Computed values

(11-20) trigonal Ni2CoTi2Si4 surface (P3m1), film thickness 5.8 Å / DFT (r2SCAN) / surface energy 2.16 J/m²
(001) tetragonal NiRh4 surface (I4/mmm), film thickness 18.2 Å / DFT (r2SCAN) / mean distance to the nearest neighbour 2.596 Å / distance between the film's outermost nuclei 16.22 Å / shortest distance between two atoms 2.558 Å
(11-20) rhombohedral SnPb3MgS5 surface (R3m), film thickness 4.0 Å / DFT (PBEsol) / ionization potential 4.95 eV
(010) orthorhombic V3C surface (Pnma), film thickness 9.8 Å / hybrid DFT (HSE06) (remark: doubtful: it includes the strain energy of another functional's geometry) / surface energy 3.13 J/m²